Relaxed structures from a DFT study of an O vacancy near the interface of amorphous HfO2 on amorphous InGaZnO4

They can include metastable forms and reference structures, such as a clean host or a free molecule. Learned potentials proposed many of the starting structures, and made any amorphous part.

A reaction's end (Ga20H2Hf40In20O159Zn20, charge +2), relaxed in HSE06:
261
Lattice="11 0 0 0 11 0 0 0 26.3517" pbc="T T T"
O 5.977 8.414 0.013
O 7.89 0.995 0.081
In 1.776 9.281 0.123
O 4.218 5.714 0.42
O 5.191 0.056 0.501
Ga 0.943 4.3 0.702
O 10.371 5.511 0.755
In 9.554 2.122 0.896
O 3.381 8.198 0.883
Zn 5.266 2.013 1.01
O 0.245 7.905 1.048
Zn 7.035 7.451 1.438
O 7.618 9.701 1.545
O 7.21 5.363 1.617
In 9.734 9.544 1.823
O 0.812 10.231 1.777
In 1.914 1.003 1.942
In 4.854 9.53 1.87
O 0.818 2.828 1.982
O 1.83 5.346 1.986
Zn 7.303 0.543 2.121
O 3.69 2.118 2.216
Ga 9.027 5.456 2.152
In 3.62 6.573 2.309
O 8.823 7.401 2.26
O 6.638 2.375 2.414
Ga 0.646 6.758 2.439
O 9.306 0.757 2.577
O 9.246 3.598 2.592
O 5.432 7.682 2.715
Zn 6.184 4.201 2.792
Zn 2.946 3.725 2.895
O 3.222 10.413 2.876
O 1.916 7.77 3.232
O 4.518 4.843 3.44
O 5.867 10.809 3.417
Ga 1.608 9.583 3.538
O 10.449 5.867 3.561
Zn 4.261 0.91 3.728
In 0.12 3.824 3.763
Zn 8.132 2.501 3.892
O 10.322 9.268 3.884
O 1.187 0.608 4.057
O 7.68 5.942 4.526
In 9.126 7.562 4.455
In 10.166 0.345 4.552
O 2.001 4.013 4.58
In 5.857 7.16 4.678
O 3.739 6.854 4.869
Ga 6.842 10.348 4.874
O 7.314 8.625 4.99
O 6.776 3.23 5.134
O 8.162 0.666 5.218
O 10.157 2.648 5.153
O 3.727 1.684 5.402
O 2.03 9.452 5.413
In 3.664 4.848 5.49
Ga 7.24 4.808 5.909
In 1.983 0.625 6.046
Ga 2.995 8.028 6.036
Zn 5.396 2.154 6.102
O 5.976 0.084 6.346
O 5.628 5.639 6.287
O 9.905 7.478 6.419
O 10.922 10.749 6.455
O 4.702 8.523 6.689
Zn 0.369 8.789 6.665
Ga 10.578 3.049 6.902
Ga 7.693 0.988 7.072
O 1.81 7.412 7.286
O 0.026 4.755 7.395
O 8.282 4.891 7.432
O 3.296 4.494 7.498
Ga 9.714 6.081 7.549
Ga 4.816 10.175 7.467
O 0.938 1.925 7.57
Zn 5.522 7.031 7.66
O 3.088 10.777 7.694
O 6.415 2.22 7.777
O 9.139 2.184 7.757
Zn 1.724 5.594 7.935
O 8.405 10.616 8.077
In 10.346 0.393 8.388
O 7.13 7.34 8.662
O 0.522 9.541 8.781
In 7.769 3.45 8.957
Zn 1.956 2.315 9.12
O 5.673 10.412 9.058
Ga 4.219 4.56 9.151
O 4.462 6.468 9.192
Ga 2.282 10.054 9.21
O 10.103 6.637 9.316
In 7.494 9.235 9.267
Zn 5.465 1.436 9.467
O 3.844 2.765 9.583
O 6.058 4.512 9.949
Ga 10.768 8.306 9.933
O 3.523 8.93 9.938
O 2.33 5.442 9.999
O 2.074 0.534 10.244
O 10.042 0.892 10.37
O 7.118 2.004 10.39
Ga 3.086 7.165 10.408
In 6.262 6.614 10.471
O 9.207 9.028 10.609
O 8.895 3.958 10.732
Ga 9.485 5.697 10.806
O 1.182 2.831 10.897
O 1.251 7.842 10.934
Ga 4.827 9.887 11.01
O 6.389 8.779 11.083
O 4.921 0.706 11.242
In 8.321 0.717 11.401
Ga 1.556 4.524 11.432
Zn 0.58 0.662 11.515
In 3.293 1.899 11.528
O 8.038 6.447 11.624
Zn 6.895 3.411 11.772
O 4.434 6.713 11.811
O 10.906 5.296 11.929
O 3.148 3.95 12.298
In 8.429 8.51 12.539
In 9.982 3.286 12.597
O 0.434 10.02 12.578
Ga 0.871 8.294 12.727
O 4.09 9.42 12.657
Ga 4.286 5.228 12.842
O 8.16 2.206 12.985
O 7.986 10.566 13.03
O 5.97 4.435 13.186
Zn 5.364 8.182 13.248
O 0.012 1.599 13.284
O 2.822 1.16 13.4
O 10.221 7.587 13.384
O 1.785 6.856 13.46
Zn 7.493 5.819 13.729
O 0.805 3.996 13.781
O 7.067 7.656 13.797
O 9.125 4.697 14.064
Zn 3.342 10.41 14.093
Hf 10.98 5.818 14.223
Zn 10.817 10.818 14.164
Hf 1.645 2.309 14.501
Hf 7.923 0.942 14.706
O 3.997 5.525 14.662
O 1.856 9.14 14.879
O 4.587 8.135 15.113
Hf 2.796 7.266 15.183
O 6.306 2.288 15.276
Hf 5.281 4.102 15.349
O 9.277 10.469 15.275
O 0.935 0.658 15.708
O 3.64 2.712 15.666
O 9.153 2.218 15.81
O 6.911 5.236 15.816
O 1.394 5.896 15.784
O 4.17 10.68 15.9
O 6.758 10.781 16.005
O 9.967 5.911 16.113
Hf 8.772 4.271 16.184
O 1.164 3.136 16.29
Hf 5.52 9.11 16.548
Hf 5.16 1.225 16.618
O 7.273 8.104 16.653
Hf 1.172 9.787 16.72
Hf 8.793 9.366 16.868
O 10.626 8.371 16.952
O 2.226 7.887 17.129
Hf 10.822 1.868 17.279
O 4.888 4.161 17.347
Hf 2.676 3.418 17.523
Hf 0.487 6.562 17.453
O 10.152 3.789 17.601
O 10.515 10.796 17.685
O 4.872 7.495 17.768
Hf 6.538 6.262 17.948
O 7.716 4.411 18.04
O 6.414 1.516 18.23
O 3.948 1.953 18.225
O 2.352 10.243 18.21
O 5.05 9.97 18.441
O 1.517 2.004 18.52
O 1.939 5.09 18.526
O 8.035 10.215 18.481
O 7.842 7.165 19.035
Hf 3.4 8.409 18.983
O 9.72 1.841 19.105
Hf 5.736 3.286 19.145
O 10.401 5.94 19.109
Hf 9.235 3.823 19.412
O 5.636 5.393 19.524
Hf 2.88 0.735 19.588
O 1.561 7.649 19.605
Hf 9.669 10.875 19.606
Hf 6.355 10.928 19.707
O 10.085 8.872 19.939
O 7.424 3.081 20.296
Hf 1.039 5.524 20.355
O 4.858 1.095 20.45
Hf 9.136 7.078 20.498
O 2.975 9.843 20.538
O 0.552 0.122 20.573
O 4.458 3.599 20.681
O 0.126 3.706 20.658
O 4.188 7.537 20.665
O 8.102 0.119 20.855
O 8.805 5.105 20.937
Hf 0.846 9.045 21.061
O 2.485 1.895 21.267
Hf 4.477 5.543 21.361
O 6.063 9.701 21.383
O 0.071 6.947 21.627
H 9.695 1.314 21.692
Hf 0.622 2.002 21.8
O 2.38 5.722 21.811
O 8.044 7.769 22.005
Hf 7.466 4.048 22.117
H 9.422 1.83 22.244
O 6.238 5.626 22.206
Hf 4.22 9.13 22.202
Hf 4.294 2.191 22.339
Hf 7.967 9.759 22.432
O 10.105 9.596 22.485
O 2.127 8.53 22.553
O 4.131 0.043 22.891
O 6.24 2.53 22.925
O 4.101 4.188 23.079
O 8.768 2.805 23.208
O 0.791 0.681 23.429
O 0.494 3.224 23.424
Hf 1.438 6.843 23.378
O 5.066 7.784 23.448
O 8.355 5.275 23.506
Hf 7.061 6.885 23.751
O 8.575 0.168 23.958
O 7.388 8.881 24.138
O 3.356 2.021 24.247
Hf 9.836 4.163 24.355
O 10.884 5.976 24.437
Hf 10.43 10.386 24.376
O 6.129 0.275 24.587
Hf 7.36 1.907 24.597
O 2.89 6.262 24.56
O 0.546 8.541 24.799
O 5.741 5.775 24.89
Hf 4.12 0.177 24.967
Hf 1.311 1.975 25.013
O 3.462 9.296 24.957
Hf 4.053 4.332 25.101
Hf 4.377 7.409 25.494
O 8.209 6.734 25.581
O 5.598 3.055 25.732
O 8.346 3.474 25.655
O 10.81 0.765 25.839
O 10.843 3.236 25.918
O 2.303 3.675 25.932
Hf 10.086 7.247 25.858
O 9.358 9.325 25.943
Hf 7.281 10.01 25.854
Zn 6.985 4.833 26.12
O 2.394 0.528 26.185
